diffusion of the interstitial F along the (114)[1-10] symmetric tilt grain boundary in C11b WSi2 | DFT (r2SCAN) (remark: not checked against measurements; some host atoms leave their sites in the lowest form) | segregation energy of the defect from the WSi₂ lattice interior (negative = trapped at the boundary): -3.49 eV
monoclinic Ga₂O₃, Zn dopant on a Ga site complexed with the H interstitial, charge +1, spin 1/2, on the Ga site with 4 O at a mean 1.84 Å, about C1 symmetry, nucleus: O with 2 Ga at 1.91 to 2.04 Å and 1 Zn at 2.01 Å, with the most spin | r²SCAN on HSE06 geometries | nuclear quadrupole coupling constant of ¹⁷O: -7.76 MHz | atomic spin population (Voronoi partitioning): 0.635 electrons
w-ZnO:Cd with Cd at 8.33% of cation sites, (0001) film at -1% biaxial strain, one quasi-random Zn44Cd4O48 cell, uniform polarization reversal through the layered hexagonal structure | r²SCAN+rVV10 (remark: not checked against measurements) | energy barrier to polarisation reversal, ΔE_b: 288.1 meV per formula unit | relative energy of the reversed state (initial state = 0, dopants not redistributed): 0.0 meV per formula unit | P_sp (half the switching charge along c): 87.9 μC/cm²
cristobalite-like GeSe2 (I-42d), Ir on Ge's site | r²SCAN+rVV10 (remark: the spin is unsure) | number of unpaired electrons in the +1 charge state: 0.0 | number of unpaired electrons in the 0 charge state: 1 | number of unpaired electrons in the -1 charge state: 0.0 | number of unpaired electrons in the -2 charge state: 1 | number of unpaired electrons in the -3 charge state: 0.0 | m_loc(Ir), q = 0, PAW-sphere projection: 0.40 μB
Al (Fm3̄m), random distribution of Zr on the Al sublattice, 5.8 per 100 lattice sites, atoms at rest, averaged over directions | LDA + Kubo-Greenwood on PBEsol geometries | residual (zero-temperature) resistivity: 33.5 μΩ cm | ρ_res/c (c = defect concentration): 5.8 μΩ cm per % of sites
atomic I adsorbed on Ru/Si-terminated CsCl-type RuSi(110) precovered with 2.1 tmm per nm², 0.97 nm² cell, tmm: trimethylenemethane | rev-vdW-DF2 (remark: this method missed its lab check on clean surfaces) | adsorption energy E_ads (negative = bound): -2.80 eV | ΔΔE_ads vs. clean surface (positive = weaker binding): -0.07 eV
P-4m2 phase of GaAlAs₂ with zinc substituted for 6.25% of its gallium atoms (6.8×10²⁰ dopants per cm³), ordered alloy, periodic array of neutral dopants, at the undoped r2SCAN lattice, no spin-orbit coupling | DFT (r2SCAN) (remark: not checked against measurements) | free holes per dopant: 1
O vacancy with added H near the amorphous La₂O₃/amorphous SiO₂ interface, 6.1 Å into the amorphous La2O3 from interface 1 | TASK (remark: one site in one model; the passivant doesn't stay bonded at the defect; includes a wider rearrangement of the stack; its depth differs with its charge; the same calculation in HSE06 missed its lab check) | +3/+1 trap level above the valence band edge of amorphous La₂O₃: 2.25 eV
cleavage of the Sn–O bond by aqueous HF₂⁻ in the Sn(OH)F₂-OSn(OH)₃ cluster model of SnO₂, 3 further explicit waters, etchant at 1 mol/L, a path on which the metal first binds the new group | PBE0-D3(BJ)/SMD//B3LYP-D4 (remark: this method missed its lab check; includes the metal's uptake of water; the metal may hold too few waters; forms with a further bridge, which can be much lower, were left out) | G_rel of the product complex (25 °C, reference: infinitely separated reactants): -157.4 kJ/mol
the aqueous cleavage of the Ti-N bond of Ti(NH2)3-NHTi(NH2)3 (a cluster model of a nitrogen-rich nitride of Ti) by water, 3 further explicit waters, in pure water, hydrolysis | r²SCAN-D4/SMD//B3LYP-D4 (remark: this method missed its lab check; includes the metal's uptake of water; the metal may hold too few waters; forms with a further bridge, which can be much lower, were left out) | G_rel of the reactant complex (RC) at 25 °C, with the infinitely separated reactants set to zero: -390.2 kJ/mol | Gibbs energy of the activated complex for titanium–nitrogen bond rupture minus that of the isolated reactants at 25 °C: -368.2 kJ/mol
Al-for-Co substitution at the CSL interface of B20 CoSi(001) and TiN(111) (Ti-terminated), one solute atom per 1.15 nm², matched at 6:15 surface cells, rotated by 0°, TiN strained by 1.5% and -2.4% | DFT (r2SCAN) (remark: this method missed its lab check; an idealized interface, with no sites tried inside the TiN; r2SCAN probably overstates its magnetism; the host has moments that may be an artifact; the interface was relaxed in a higher electronic state; the conductor would break within itself first) | Rice-Wang strengthening energy per solute atom (positive = strengthening, negative = embrittling), solute remaining on the TiN surface: 1.01 eV | change in work of separation per unit area, solute on the TiN fracture surface: 0.14 J/m^2
otherwise clean 1 ML Ge/Si(001)-(2×1), reaction SiHCl* → SiH* + Cl* (decomposition of an adsorbed fragment; the group's Cl moves to a surface Ge atom that is three or more bonds from its site) bridging neighbouring atoms of two dimers in one row (Ge and Ge), 2.36 nm² cell | transition-state theory on RPBE//r²SCAN+rVV10 (remark: r2SCAN+rVV10 missed its lab check on barriers; the reference surface relaxed to a lower form) | log10 k (k in s⁻¹) at 400 °C: 5.6 | log10 k (k in s⁻¹) at 600 °C: 7.3 | log10 k (k in s⁻¹) at 800 °C: 8.3 | log10 k (k in s⁻¹) at 1000 °C: 9.1
hydrogen interstitial (H_i) in amorphous In-Hf oxide with In:Hf = 5:1, mean over O sites bonded to 2 In + 1 Hf | DFT (r2SCAN) (remark: a learned potential made the glass; not checked against measurements) | E − ⟨E⟩ over O sites at q = +1: -0.21 eV
wurtzite GaN with Zn on 8.33% of the cation sites and Ti on 8.33% of the cation sites, (0001) film at 0% biaxial strain, one quasi-random Ga40Zn4Ti4N48 cell, uniform polarization reversal through the layered hexagonal structure | DFT (LDA) (remark: not checked against measurements) | energy barrier to polarisation reversal, ΔE_b: 462.3 meV per formula unit | relative energy of the reversed state (initial state = 0, dopants not redistributed): 1.3 meV per formula unit | P_sp (half the switching charge along c): 134.3 μC/cm²
amorphous In-Ga-Zn oxide (In:Ga:Zn = 2:1:3), In atom (bonded to 5 O; 3.67 Å from the defect) at interstitial H (charge -1; as H on metal; nearest metals In at 1.8 Å, Ga at 1.9 Å, Zn at 2.5 Å, Zn at 3.2 Å and In at 3.3 Å) | DFT (r2SCAN) (remark: not checked against measurements; a learned potential made the glass; usually not the lowest form at this charge; includes a lasting rearrangement of the glass; without the cell's charged background, about 0.2 eV higher per unit of positive charge; with the core hole its sign may differ) | initial-state contribution to the In 1s binding energy shift from the average over In atoms in the defect-free film: -0.47 eV | In 1s binding energy shift without final-state effects, relative to the same atom in the absence of the defect: 0.02 eV
anatase TiO2 (I41/amd), Fe on Ti's site, net spin 4 μB at charge 0 and 5 μB at charge -1 | DD-r²SCAN (remark: such values missed their lab check) | Franck–Condon shift d_FC in charge state 0, from the geometry of charge state -1: 1.05 eV | S (q = 0, from the q = -1 geometry): 20 | effective phonon energy at charge 0, 0/-1 configuration coordinate: 45 meV | Franck–Condon shift d_FC in charge state -1, from the geometry of charge state 0: 1.19 eV | S (q = -1, from the q = 0 geometry): 26 | effective phonon energy at charge -1, 0/-1 configuration coordinate: 40 meV
antipolar orthorhombic (Pbca) HfO2 with Mg on 6.25% of the cation sites and compensating vacancies on 3.12% of the O sites, clamped to the polar phase's (001) plane at -2% biaxial strain, in its own lowest orientation, one quasi-random Hf30Mg2O62 cell | DFT (r2SCAN) (remark: not checked against measurements) | smallest of the three pseudocubic lattice parameters: 4.934 Å | second-longest pseudocubic lattice parameter: 5.116 Å | largest pseudocubic lattice parameter: 5.221 Å
orthorhombic (Pca2_1) ZrO₂(001) ferroelectric capacitor with Mo-terminated MoN(0001) electrodes at zero bias, 8 cation planes thick, NiAs-type MoN strained to fit the film, abrupt single-domain model, polarization counted from cubic fluorite | LDA on r²SCAN+rVV10 geometries (remark: the same calculation in HSE06 missed its lab check; the electrode is strained by up to 7.6%) | electron Schottky barrier height with polarization pointing away from the interface: 0.84 eV | electron barrier height for polarization directed toward the interface: 1.72 eV | Schottky barrier for holes Φ_Bp (P away from the contact): 2.97 eV | φ_Bp at the interface where P points from the film into the electrode: 2.09 eV
transition state of the gas-phase reaction MoCp2 + Si(OH)(CH3)(OSiH3)2 → MoH(OSi(CH3)(OSiH3)2)Cp2, singlet path; second reactant: a molecular model of a silanol beside a methyl; surface modeled: a low-k organosilicate | ωB97X-D3(BJ) | breaking hydrogen–oxygen bond distance: 1.22 Å | Mayer bond order (MBO) of the H–O bond being broken: 0.40 | Mo-H distance (forming bond): 1.79 Å | Mayer bond order of the developing molybdenum–hydrogen bond: 0.45 | Mo-O distance (forming bond): 2.22 Å | Mayer bond order of the developing molybdenum–oxygen bond: 0.27
TiAlN₂ (I4₁/amd), V_N–B complex, B next to 3 Ti and 3 Al, including the vacancy's formation, B taken from α-rhombohedral B, removed N referred to the pure element | DFT (r2SCAN) (remark: not checked against measurements) | solution energy without ZPE correction: 3.79 eV
Ta–O bond-breaking reaction in the etching of Ta₂O₅ by aqueous HF₂⁻ with NH₄⁺, modeled by the TaO(OH)₂-OTaO(OH)₂ cluster, 3 further explicit waters, etchant at 1 mol/L, its parts already together, an alternative to the lowest path found, a path on which the metal first binds the new group | ωB97M-V/C-PCM//B3LYP-D4 (remark: this method missed its lab check; the vibrations don't confirm a saddle; the metal has fewer neighbors than in many solids, so may react far more easily than its film; the metal may hold too few waters; ωB97M-V's barriers on metals are below measured ones; forms with a further bridge, which can be much lower, were left out) | Gibbs free energy of activation ΔG‡ at 25 °C for the greatest climb from the reactants or any previously reached minimum: 86.4 kJ/mol
splitting of the silicon model compound SiF₃-SiH₂OH at the Si-Si bond by HF in water, 3 further explicit waters, etchant at 1 mol/L, associative path | ωB97M-V/C-PCM//B3LYP-D4 (remark: this method missed its lab check) | ΔG‡(25 °C, largest rise from reactants or any earlier minimum, incl. off-path): 91.6 kJ/mol | log10 k (Eyring, per bond, k in s⁻¹, 25 °C, 1 M etchant): -3.3
the reaction Ni(iPr-amd)2* → Ni(CH3CH(CH3)NC(CH3)NC(CH3)CH3)(iPr-amd)* + H* on Al/Ni-terminated NiAl(110) precovered with 21.9 Ni per nm², 1.64 nm² cell, iPr-amd: N,N'-diisopropylacetamidinate | rev-vdW-DF2 (remark: this method missed its lab check on clean surfaces' barriers; the program warned about an electronic state; the clean surface was searched harder than the layer; it binds differently on the clean surface) | ΔE_TS relative to the clean surface (gas-phase reference for both): -2.52 eV
(100) face of MgO with no adsorbed species, one impact of a neutral 35 eV Ar atom, incident along the normal, aimed at a point 0.1 Å from the highest atom, which is O, on a line that passes 0.09 Å from O at the top and 0.10 Å from Mg 2.1 Å below the top, slab at 0 K, depths below the host's highest atom, negative above it | r²SCAN molecular dynamics (remark: the total energy wasn't well conserved; one trajectory, not a mean) | E_k(slab) after 198.4 fs: 10.60 eV
single gas-phase pair of neutral La and Pb atoms, lowest electronic state found | scalar-relativistic r²SCAN | ε_HOMO(R = 1.5 Å): -2.75 eV | ε_HOMO(R = 1.6 Å): -2.81 eV | ε_HOMO(R = 1.8 Å): -3.10 eV | ε_HOMO(R = 2 Å): -3.26 eV | ε_HOMO(R = 2.2 Å): -3.24 eV | ε_HOMO(R = 2.4 Å): -3.50 eV
lanthanum volume diffusion in crystalline fcc rhodium | DFT (r2SCAN) (remark: this method missed its lab check) | diffusion activation energy Q, including any defect formation: 2.70 eV
amorphous In-Zn-O with In:Zn = 1:5, Zn atom (neighbours O at 1.94, 2.00 and 2.02 Å; H at 1.61 Å; nearest metal In at 2.85 Å; 1.61 Å from the defect) at an O vacancy with one H 4.0 Å away (charge -1; as H on metal; the missing O was bonded to 4 Zn; the metals nearest to the vacant site are In at 1.9 Å, Zn at 2.0 Å, Zn at 2.0 Å, Zn at 2.0 Å and In at 3.2 Å) | DFT (r2SCAN) (remark: such values missed their lab check; a learned potential made the glass; it may ionize in a larger cell; metals trap two of the electrons, and in HSE06 such forms are almost never as stable as charge +1) | electric quadrupole interaction constant C_Q(⁶⁷Zn): 11.0 MHz | quadrupolar asymmetry parameter η_Q: 0.87
Si(001)-2×1 with all other surface sites capped by H, band of the scissor of GeH2 bonded to two Ge (one mode per cell) at the reacting site after the step Ge2H6(g) → Ge2H5* + H* (at the two atoms of one dimer (bare Ge and bare Ge)), 2.4 nm² cell | DFT-PBEsol (remark: not checked against measurements; the product may have lower forms) | IR intensity per cell with the field normal to the surface: 25 km/mol
amorphous In-Zn-O with In:Zn = 2:1, O atom (bonded to 3 In and 1 Zn; 2.85 Å from the defect) at interstitial H (charge -1; as a hydroxyl; nearest metals Zn at 2.5 Å, In at 2.6 Å, In at 2.6 Å, Zn at 2.7 Å and In at 2.9 Å) | LAK on r²SCAN geometries (remark: such values missed their lab check; a learned potential made the glass; it may ionize in a larger cell; metals trap two of the electrons, and in HSE06 such forms are almost never as stable as charge +1; includes a lasting rearrangement of the glass) | ¹⁷O C_Q: -2.78 MHz
activated complex in the gas-phase protolytic reaction between Al(CH₃)₃ and CH₃CH₂OH that yields Al(CH₃CH₂O)(CH₃)₂ and CH₄, singlet path | ωB97X-D3(BJ) | imaginary frequency magnitude: 1268 cm^-1 | Al–H distance for the extra bond between the two reactants: 1.80 Å | Al-H MBO (additional reactant–reactant bond): 0.14 | sum of Hirshfeld charges on the atoms of the first reactant: -0.04 e
amorphous In-Ga-O with In:Ga = 1:1, Ga atom (bonded to 4 O; 2.87 Å from the defect) at interstitial H (charge +1; as a hydroxyl; nearest metals In at 2.5 Å, Ga at 2.7 Å, In at 2.7 Å, In at 2.8 Å and Ga at 2.9 Å) | DFT (r2SCAN) (remark: such values missed their lab check; a learned potential made the glass) | C_Q(⁷¹Ga): 23.1 MHz | quadrupolar asymmetry parameter η_Q: 0.27
cubic diamond (C), substitutional Mg dopant complexed with the H interstitial, charge 0, spin 1/2, about Cs symmetry, nucleus: C with 4 C at 1.50 to 1.55 Å, 2.33 Å from the atom with the most spin, mean of 2 alike | hybrid DFT (HSE06) | isotropic HFCC for ¹³C: 13.7 MHz | anisotropic ¹³C HFC A_aniso (A∥ = A_iso + 2A_aniso): 2.76 MHz | atomic spin population (Voronoi partitioning): 0.019 electrons | s-orbital spin population in the atom's PAW sphere: 0.002 electrons | p-orbital spin population in the atom's PAW sphere: 0.013 electrons